DFT results

unsupported 5-cation-layer HfO2 (101) slab cleaved from the tetragonal P42/nmc phase, orientation given for a 3.6 × 3.6 × 5.2 Å bulk cell, each surface carrying 1 adsorbed H2O per 45 Å² by one-shot HSE06 on r2SCAN+rVV10 orbitals and geometries (remark: not checked against measurements; sensitive to the arrangement of H; the k-mesh can miss a band edge) → EA (bulk band edge, mean of both faces) 1.59 eV